Computed values

With PBEsol on HSE06 geometries, we obtain for Al incorporated on the Hf sublattice next to an interstitial F atom in monoclinic HfO2 (charge -1, spin 1/2, about C1 symmetry, nucleus: Hf with 7 O at 2.06 to 2.36 Å and 1 F at 2.20 Å, 2.24 Å from the atom with the most spin) (remark: this charge is never the stable one; the isotropic part lacks core polarization) a ¹⁷⁷Hf isotropic hyperfine parameter a_iso of -10.3 MHz and an axial part (A∥ − A_iso)/2 of the ¹⁷⁷Hf hyperfine tensor of 0.59 MHz.